Calculated properties

1. Sr2PbZrO6 (Fm-3m), pressurized to 2.5 GPa: DFT-PBEsol frequency of the lowest Γ-point optical mode (negative values denote imaginary frequencies) -195.1 cm⁻¹